First-principles data

According to WC, Al6AgAu (space group P4/mmm) (remark: doubtful: it includes the strain energy of another functional's geometry) has a mixing energy relative to Al3Ag and Al3Au in the Pm-3m structure of 2.108 meV per atom.